First-principles data

compound, system, functional, remark, result
Q³ α-cristobalite SiO₂(101) surface (4.9 SiOH nm⁻²), "band of the rock of CH3 bonded to N (mixed with the rock of CH3 bonded to C; the higher in wavenumber of 2 such; one mode per cell) at the reacting site before the step O-Hf(NEtMe)(OH)2* + H2O → O-Hf(OH)3* + HNEtMe (earlier: Hf(NEtMe)4 binds at O-H and loses NEtMe as HNEtMe, then H2O replaces the grafted group's NEtMe with OH, releasing HNEtMe (twice)), cell area 1.6 nm²", rev-vdW-DF2, such values missed their lab check in r2SCAN+rVV10, harmonic wavenumber 1205 cm-1
the gas-phase reaction HfEt(OMe)3 → Hf(OMe)3 + Et, -, a collision-limit estimate on ωB97M(2)//PBE0-D3(BJ), not checked against measurements, log10 of an upper bound on the high-pressure rate constant in s⁻¹ (200 °C) -13.1; log10 of an upper bound on the high-pressure rate constant in s⁻¹ (300 °C) -7.3; log10 of an upper bound on the high-pressure rate constant in s⁻¹ (400 °C) -3.2
a-In-Zn-O (cation ratio In:Zn = 1:3), "O atom (neighbours Zn at 1.96 Å (which has 4 O), Zn at 2.01 Å (4 O), Zn at 2.03 Å (4 O), In at 2.14 Å (5 O)), melt-quench model no. 7, without defects, 1 eV smearing, energy calibration from the experimental ZnO peak position", r²SCAN with a full core hole, such values missed their lab check; a learned potential made the glass, onset of the O K-edge absorption (where the cross-section reaches 0.25 Mb) 532.05 eV; centroid of the O K-edge absorption (over 528 to 548 eV) 538.59 eV; peak energy of the O K-edge absorption (1st of 3 peaks) 534.7 eV; peak energy of the O K-edge absorption (2nd of 3 peaks) 536.8 eV; peak energy of the O K-edge absorption (3rd of 3 peaks) 545.8 eV
Si dangling bond with two Si back bonds and one O back bond near the Si(001)/Al₂O₃ interface after Cl addition, "0.6 Å inside the Si from interface 1, where its top (001) surface meets Al₂O₃", DFT (r2SCAN), "one site in one model; the site was built around H, so may be tight; a lower structure may be missing; not checked against measurements", "passivation reaction energy (negative if exothermic) exchanging atoms with Cl2 molecules (Fermi level at mid-gap of Si) -2.31 eV; passivation reaction energy (negative if exothermic) from HCl, releasing 1/2 H2 (Fermi level at mid-gap of Si) -1.34 eV"
SiCl₂ adsorbed on the clean m-ZrO₂(1̄11) surface, molecularly adsorbed at 0.75 per nm², r²SCAN+rVV10, -, net Bader charge on the adsorbate 0.11 e; vacuum level shift on adsorption 0.50 eV
H-elimination step cyclo[CH₂CH₂CH₂CH₂CH₂CH₂]* → cyclo[CH₂CH₂CH₂CH₂CH₂CH]* + H* on an Rh(100) slab, -, RPBE//rev-vdW-DF2, "the reactant is unbound in this method, so this means little", activation barrier from the adsorbed reactant 0.71 eV
cubic ZnS, Asᵢ defect, DFT (r2SCAN), the spin is unsure; a lower state may be missing; the guest may have taken a host atom's site, unpaired electrons (charge +3) 0.0
4H-SiC, "Be(Si)-Ga(Si) complex, 4H polytype, charge 0, spin 1/2, on the hexagonal site of Si and the hexagonal site of Si, about C1 symmetry, nucleus: Ga with 4 C at 1.97 to 2.09 Å, part of the defect, 3.57 Å from the atom with the most spin", hybrid DFT (HSE06), not fully relaxed; probably depends on the cell's size; the isotropic part lacks core polarization, isotropic ⁶⁹Ga hyperfine coupling a -36.4 MHz; axial ⁶⁹Ga hyperfine coupling b (A∥ = a + 2b) 5.40 MHz
amorphous Ga-Zn oxide (Ga:Zn = 1:2), "Zn atom (neighbours O at 1.96, 2.07 and 2.09 Å; H at 1.82 Å; nearest metal Zn at 2.66 Å; 1.48 Å from the defect) at an O vacancy holding one H (charge 0; as H on metal; the missing O was bonded to 4 Zn; nearest metals Zn at 1.5 Å, Zn at 1.6 Å, Zn at 1.8 Å, Zn at 2.4 Å and Zn at 3.5 Å)", DFT (r2SCAN), a learned potential made the glass; this form is never the stable one in HSE06, net s spin on the atom (in its PAW sphere) 0.017 electrons; net p spin on the atom (in its PAW sphere) 0.033 electrons; net d spin on the atom (in its PAW sphere) 0.026 electrons
SiClF adsorbate on the Si-terminated (021) surface of ZrSi₂ (axis setting c < a < b), -, rev-vdW-DF2, -, net Bader charge on the adsorbate -0.21 e; work function change on adsorption (one adsorbate per 0.92 nm²) 0.27 eV; highest harmonic wavenumber of the adsorbate 800 cm-1
an extra Mo atom in amorphous TiSi2O6, "charge 0, mean over cells", HSE06 on r²SCAN geometries, not checked against measurements; a learned potential made the glass; charge or spin leaves the guest in some cells; an electronic state is unsure, barrier to migrate 10 Å from its lowest site 2.65 eV
Ga-site Hf near the a-HfO₂/a-InGa₃Zn₂O₈ interface, "1.3 Å into the amorphous InGa3Zn2O8 from interface 1, at a site bonded to 5 O, Fermi level at the VBM of amorphous InGa3Zn2O8, against hcp Hf and α-Ga", hybrid DFT (HSE06), one site in one model; includes a wider rearrangement of the stack; not converged with the cell's size; a hybrid's energy for a metal is a doubtful reference; not checked against measurements, formation energy (charge +1) -7.75 eV